Simulation summary

Crystal, Space group, System, Functional, Remark, Substitution energy [eV]
ZnCr2SnO6, R3, "N substituting for O (site 2 of 2), 1 in 24", DFT (PBEsol), -, 3.36
Y5Ag, "P4/mmm, tetragonal", "Zr_Y defect (site 1 of 3), 1 in 20", MS-PBEl, doubtful: it includes the strain energy of another functional's geometry, 0.28
In5Ga2As3Sb4, "Cm, monoclinic", "Ge_Ga defect (next to 1 As and 3 Sb), 1 in 6", DFT-LDA, doubtful: it includes the strain energy of another functional's geometry, 0.84
Pt3Bi2Se2, I213, "Br substituting for Se, 1 in 8", r2SCAN meta-GGA, -, 0.68
TiMoMn4, "F-43m, cubic", "Ag_Ti defect, 1 in 4", PET-OMat-S (machine-learned potential), -, 1.85
Ag4In5, "C2/m, monoclinic", "Pb_In defect (10-fold site), 1 in 15", DFT-LDA, doubtful: it includes the strain energy of another functional's geometry, 0.16
Hf2Sn, "I4/mcm, tetragonal", "Ge_Sn defect, 1 in 8", r2SCAN meta-GGA, -, -1.05
ScRhAu2, "P4/mmm, tetragonal", "Hf_Sc defect, 1 in 8", HSE06 hybrid DFT, -, 0.74
SnSi5C6, "C222, orthorhombic", "B_C defect (next to 4 Si), 1 in 12", r2SCAN meta-GGA, -, 2.17
D022 vanadium trialuminide, -, "Ag_Al defect (site 1 of 2), 1 in 27", PET-MAD-S 1.6 (machine-learned potential), -, 1.42
Hf2S, P63/mmc, "Au substituting for Hf, 1 in 16", r2SCAN+SOC, -, 1.14
Nb3B4, "C2/m, monoclinic", "Cl_B defect (9-fold site), 1 in 20", r2SCAN+rVV10, -, 5.23
Ca2TeF2, "I4/mmm, tetragonal", "Na_Ca defect, 1 in 10", rMS-RPBEl, doubtful: it includes the strain energy of another functional's geometry, 2.05
Sr4SbP2, "I-42d, tetragonal", "Ge_Sb defect, 1 in 4", r2SCAN meta-GGA, -, 1.70
SrPO3F (strontium monofluorophosphate), "P2_1/c, monoclinic", "S_F defect, 1 in 4", optB88-vdW, doubtful: it includes the strain energy of another functional's geometry, 5.07
Ti3CAsN, P-3m1, "S substituting for N, 1 in 8", MACE-MPA-0 (machine-learned potential), -, 1.85
Hf4NbS10, "C2/m, monoclinic", "P_S defect (site 3 of 5), 1 in 30", DFT-LDA, doubtful: it includes the strain energy of another functional's geometry, 2.30
Cd2HgSe3, "Imm2, orthorhombic", "Li_Hg defect, 1 in 5", PET-MAD-S 1.6 (machine-learned potential), -, -1.38
ZrAgZn2, "P4/mmm, tetragonal", "Na_Zr defect, 1 in 8", r2SCAN meta-GGA, -, 1.53
Ti3FeAl3Si2, "P31m, trigonal", "Ni_Si defect, 1 in 6", HSE06 hybrid DFT, -, -0.15
TiNiP, Pnma, "Co substituting for Ni, 1 in 8", r2SCAN+rVV10, doubtful: it includes the strain energy of another functional's geometry, 0.03
InGa6As6Sb, "Cm, monoclinic", "Sn_Ga defect (site 5 of 6), 1 in 18", DFT (PBEsol), doubtful, 1.01
Sr2GeTe4, Ama2, "P substituting for Te (site 3 of 3), 1 in 16", HSE06 hybrid DFT, -, 2.26
Ba3SrPt, R-3m, "Eu substituting for Sr, 1 in 7", DFT (PBEsol), -, 0.29
Ti4Ga2AlGe5, "C2, monoclinic", "Nb_Ti defect (12-fold site), 1 in 16", r2SCAN meta-GGA, -, 0.18
In3GaAs2Sb2, "Pmm2, orthorhombic", "Al_In defect (site 2 of 2), 1 in 12", PET-OMat-S (machine-learned potential), -, -0.22
TaZn2Al5, C2/m, "V substituting for Ta, 1 in 4", r2SCAN meta-GGA, -, 0.17
ZrPd6Ga, "P4/mmm, tetragonal", "Ag_Pd defect (next to 2 Ga, 8 Pd and 2 Zr), 1 in 24", r2SCAN meta-GGA, -, 0.59
Ta3WO6, "R3, rhombohedral", "Zr_Ta defect (site 3 of 3), 1 in 12", HSE06 hybrid DFT, "doubtful: the cells may differ in a second way, such as a distortion that only some of them made, so their differences needn't come from the stated change", -3.23
AgMnTiS4, Imma, "Cu substituting for Ag, 1 in 4", DFT-LDA, doubtful: it includes the strain energy of another functional's geometry, -0.59
AuGaTe2, "P1, triclinic", "Si_Ga defect (next to 1 Au and 4 Te), 1 in 8", HSE06+D3(BJ), -, 1.23
CsPbCl2Br, "Cmmm, orthorhombic", "Au_Pb defect, 1 in 6", MACE-MPA-0 (machine-learned potential), -, 3.04